r2SCAN run on Mg2ZnAl9 (P4/mmm, no. 123) finished: mean Bader basin volume (Mg) = 5.8 Å³, mean Bader basin volume (Zn) = 17.3 Å³, mean Bader basin volume (Al) = 19.1 Å³